DFT results

crystal; case; method; remark; core-level Co 2p3/2 binding-energy shift (relative to the substrate's own line) [eV]; initial-state part of the Co 2p3/2 shift (relative to the substrate's own line) [eV]; final-state (screening) part of the Co 2p3/2 shift (relative to the substrate's own line) [eV]
pristine Co(0001); "surface Co atom (bonded to 9 Co, and to Cl and Ge of the adsorbate; 0.1 Å above the adsorbate-free surface's top heavy atom; one of 2 alike) beside reacted GeCl4 (split into Ge (on Co) and 4 × Cl (on Co)), 1.19 nm⁻² coverage"; r2SCAN ΔSCF on r2SCAN+rVV10 geometries; "its lab check passed, but had no case like this; other products may be lower; about the mean of a spin-split line"; -0.15; -0.16; 0.01